First-principles data

[DFT (r2SCAN)] Sc3Ni3Ga in Cmcm: interband imaginary permittivity ε″ at 3 eV = 12, interband imaginary permittivity ε″ at 5 eV = 7.1
[DFT (r2SCAN)] strontium thallium hydride Sr9Tl4H in #87: interband imaginary permittivity ε″ at 0.5 eV = 32, interband imaginary permittivity ε″ at 0.75 eV = 20, interband imaginary permittivity ε″ at 1 eV = 29, interband imaginary permittivity ε″ at 1.25 eV = 18, interband imaginary permittivity ε″ at 1.5 eV = 18, interband imaginary permittivity ε″ at 2 eV = 12
[DFT (r2SCAN)] intermetallic La2RuCu in #38: interband imaginary permittivity ε″ at 3 eV = 14, interband imaginary permittivity ε″ at 5 eV = 5.8
[DFT (r2SCAN)] calcium nickel tin germanide Ca2Ni4Sn3Ge in #115: interband imaginary permittivity ε″ at 0.5 eV = 99, interband imaginary permittivity ε″ at 0.75 eV = 48, interband imaginary permittivity ε″ at 1 eV = 29, interband imaginary permittivity ε″ at 1.25 eV = 23, interband imaginary permittivity ε″ at 1.5 eV = 15, interband imaginary permittivity ε″ at 2 eV = 9.4
[DFT (r2SCAN)] ScO in P63/m: interband imaginary permittivity ε″ at 0.5 eV = 3.0, interband imaginary permittivity ε″ at 0.75 eV = 6.5, interband imaginary permittivity ε″ at 1 eV = 7.6, interband imaginary permittivity ε″ at 1.25 eV = 8.9, interband imaginary permittivity ε″ at 1.5 eV = 5.1, interband imaginary permittivity ε″ at 2 eV = 6.7
[DFT (r2SCAN)] intermetallic AgZn6In in #25: interband imaginary permittivity ε″ at 3 eV = 8.8, interband imaginary permittivity ε″ at 5 eV = 1.5
[DFT (r2SCAN)] calcium zinc germanide Ca2Zn5Ge in #63: interband imaginary permittivity ε″ at 0.5 eV = 80, interband imaginary permittivity ε″ at 0.75 eV = 58, interband imaginary permittivity ε″ at 1 eV = 44, interband imaginary permittivity ε″ at 1.25 eV = 27, interband imaginary permittivity ε″ at 1.5 eV = 18, interband imaginary permittivity ε″ at 2 eV = 16
[DFT (r2SCAN)] intermetallic Sr3Pt3Ga8 in #71: interband imaginary permittivity ε″ at 0.5 eV = 41, interband imaginary permittivity ε″ at 0.75 eV = 39, interband imaginary permittivity ε″ at 1 eV = 36, interband imaginary permittivity ε″ at 1.25 eV = 29, interband imaginary permittivity ε″ at 1.5 eV = 26, interband imaginary permittivity ε″ at 2 eV = 23
[DFT (r2SCAN)] intermetallic Hf2Co2PdAl5 in #127: interband imaginary permittivity ε″ at 0.5 eV = 60, interband imaginary permittivity ε″ at 0.75 eV = 49, interband imaginary permittivity ε″ at 1 eV = 45, interband imaginary permittivity ε″ at 1.25 eV = 38, interband imaginary permittivity ε″ at 1.5 eV = 32, interband imaginary permittivity ε″ at 2 eV = 21
[DFT (r2SCAN)] titanium silver nitride Ti2AgN in #166: interband imaginary permittivity ε″ at 3 eV = 10, interband imaginary permittivity ε″ at 5 eV = 7.4
[DFT (r2SCAN)] lanthanum copper aluminum silicide LaCuAl2Si in #107: interband imaginary permittivity ε″ at 3 eV = 17, interband imaginary permittivity ε″ at 5 eV = 8.1
[DFT (r2SCAN)] zirconium copper silicide ZrCuSi2 in #129: interband imaginary permittivity ε″ at 3 eV = 15, interband imaginary permittivity ε″ at 5 eV = 12